DFT results

La2 Lu1 S3 [P-3m1]; r2SCAN meta-GGA; average volume of lanthanum atoms by Bader partitioning 22.7 Å3; average volume of lutetium atoms by Bader partitioning 14.5 Å3; average volume of sulfur atoms by Bader partitioning 26.7 Å3
Au2PoS [Cm]; r²SCAN+rVV10; zz component of the Po electric-field-gradient tensor in its principal axis system -62.4 ×10²¹ V/m²; EFG asymmetry (Po) 0.29; zz component of the S electric-field-gradient tensor in its principal axis system -3.21 ×10²¹ V/m²; EFG asymmetry (S) 0.10; absolute value of the nuclear quadrupole coupling constant of sulfur 5.39 MHz; highest-frequency S NQR line 2.70 MHz
Bi2 In2 P1 Sr2 [C2/m]; r²SCAN+rVV10; Sr 4d partial density of states at the Fermi level per eV per Sr atom 0.13; In 5s partial density of states at the Fermi level per eV per In atom 0.072; In 5p partial density of states at the Fermi level per eV per In atom 0.22; Bi 6s partial density of states at the Fermi level per eV per Bi atom 0.035; Bi 6p partial density of states at the Fermi level per eV per Bi atom 0.39; P 3p partial density of states at the Fermi level per eV per P atom 0.099
C6H5N3O4 [P-1]; r²SCAN+rVV10 shifted to the HSE06 gap; long-wavelength refractive index 1.92; high-frequency dielectric constant ε∞ 3.70; index of refraction n for 589 nm light 2.06; long-wavelength Δn 0.687; double refraction for 589 nm light 0.882; Abbe number 7.4
As2 Sb3 Te1 Y6 [C2/m]; r²SCAN+rVV10; Y 4d partial density of states at the Fermi level per eV per Y atom 0.29; Sb 5s partial density of states at the Fermi level per eV per Sb atom 0.001; Sb 5p partial density of states at the Fermi level per eV per Sb atom 0.061; As 4s partial density of states at the Fermi level per eV per As atom 0.001; As 4p partial density of states at the Fermi level per eV per As atom 0.044; Te 5s partial density of states at the Fermi level per eV per Te atom 0.002
RaRhF6 [R-3m]; r2SCAN meta-GGA; volume 15 A^3/atom
Sb1 Ti2 [Pnma]; r2SCAN meta-GGA; plasma energy ħω_p 2.66 eV; Fermi velocity vF (rms) 2.66 ×10⁵ m/s; product of electrical resistivity ρ and carrier mean free path λ 19.4 ×10⁻¹⁶ Ω m²; lowest plasma frequency ωp 2.31 eV; maximum plasma frequency 3.13 eV; ρλ product along the best axis 13.5 ×10⁻¹⁶ Ω m²
Cd1 P1 S4 Tl1 [P21/m]; r²SCAN+rVV10; thallium 6s occupation number per atom 1.9; thallium 6s band centre (filled states only, valence band top at zero) -3.93 eV; thallium 6p occupation number per atom 0.9; cadmium 4d occupation number per atom 10; cadmium 4d band centre (filled states only, valence band top at zero) -7.83 eV; phosphorus 3p occupation number per atom 2.8
As4 Cu3 La2 Rh1 [P-4m2]; r2SCAN meta-GGA; real relative permittivity (n² − k²) at 633 nm 2.8; imaginary part of the dielectric function at 633 nm 17
Bi1 Ce3 Te2 [P-3m1]; r²SCAN+rVV10; abs(m_spin) on Ce (SOC) 1.10 Bohr magnetons; net μ_spin (SOC) 0.98 μB per formula unit
Ba2Ni4Ga3Sn [P-4m2], 119Sn Mössbauer spectrum; r2SCAN meta-GGA; Sn isomer shift relative to CaSnO3 or SnO2 1.88 mm/s; Sn quadrupole splitting 0.99 mm/s; zz component of the Sn electric-field-gradient tensor in its principal axis system -12.0 ×10²¹ V/m²; EFG asymmetry (Sn) 0.00
BaMg4Zn4 [P42/nmc]; r2SCAN meta-GGA; free-carrier plasma energy without interband screening 4.04 eV; minimum Drude plasma frequency over polarization directions 3.48 eV; lowest-energy plasmon 10.47 eV; plasmonic FOM (−Re ε/Im ε) at 633 nm 0.52; αs (opaque sample) 29 %; T_lum (film thickness 10 nm) 22 %